{"compound": "metal-insulator-metal stack (amorphous HfO2, TaN(001) electrodes, O excess of 4.8 atoms/nm²)", "system": "Hf atom (bonded to 5 O at 2.03 to 2.29 Å and 1 N at 2.14 Å; bonded to the added N; 3.0 Å into the amorphous HfO2 from the electrode's outer plane) at N on O's site (2.1 Å into the amorphous HfO2 from the electrode's outer plane) in a stack", "method": "LAK ΔSCF on r2SCAN geometries", "remark": "atoms' shifts narrowly missed their lab check; one small model of the interface; the stack has a lower, rebuilt form; includes a wider rearrangement of the stack; a final state screened by an electron from the metal, up to 1 eV under the poorly screened one; the oxide's binding energies are probably too high", "offset of the solid's Fermi-referenced Hf 4f binding energy from the vacuum-referenced Hf 4f ionization energy of gaseous HfF4 [eV]": -8.50}
{"compound": "pair of Pt(111) electrodes separated by amorphous HfO2", "system": "Hf atom (bonded to 5 O at 2.03 to 2.12 Å and 2 Pt at 2.95 to 3.15 Å; 4.2 Å from the defect's centre; 2.7 Å into the amorphous HfO2 from the electrode's outer plane) at H on O's site (1.9 Å into the amorphous HfO2 from the electrode's outer plane) in a stack", "method": "LAK ΔSCF on r2SCAN geometries", "remark": "atoms' shifts narrowly missed their lab check; one small model of the interface; the stack has a lower, rebuilt form; includes a wider rearrangement of the stack; atoms move off their sites; the oxide's binding energies are probably too high", "offset of the solid's Fermi-referenced Hf 4f binding energy from the vacuum-referenced Hf 4f ionization energy of gaseous HfF4 [eV]": -9.50}
{"compound": "monoclinic HfO2(010) film with Mo(110) top and bottom electrodes and 5.6 × 10¹⁴ cm⁻² of extra oxygen", "system": "Hf atom (bonded to 6 O at 2.03 to 2.29 Å; 2.2 Å from the defect's centre; 3.2 Å into the monoclinic HfO2(010) from the electrode's outer plane) at an O vacancy (4.3 Å into the monoclinic HfO2(010) from the electrode's outer plane) in a stack", "method": "r2SCAN ΔSCF", "remark": "atoms' shifts narrowly missed their lab check; one small model of the interface; a lower structure may be missing; the oxide's binding energies are probably too high", "offset of the solid's Fermi-referenced Hf 4f binding energy from the vacuum-referenced Hf 4f ionization energy of gaseous HfF4 [eV]": -8.91}
{"compound": "W(110)/a-HfO2/W(110) (+6.2 O/nm²)", "system": "Hf atom (bonded to 6 O at 2.05 to 2.42 Å and 1 N at 2.10 Å; bonded to the added N; 3.0 Å into the amorphous HfO2 from the electrode's outer plane) at N on O's site (1.3 Å outside the electrode's outer plane) in a stack", "method": "r2SCAN ΔSCF", "remark": "atoms' shifts narrowly missed their lab check; one small model of the interface; the stack has a lower, rebuilt form; a final state screened by an electron from the metal, up to 1 eV under the poorly screened one; the oxide's binding energies are probably too high", "offset of the solid's Fermi-referenced Hf 4f binding energy from the vacuum-referenced Hf 4f ionization energy of gaseous HfF4 [eV]": -9.11}